1,2,4-triazole adsorbed on amorphous SiO2 with 4.1 Si-CH3 per nm², not dissociated, surface concentration 0.69E14 cm-2 by HSE06-D3//r2SCAN+rVV10 (remark: not checked against measurements; one small patch, and a learned potential made the glass) → adsorption energy (negative if bound) -0.73 eV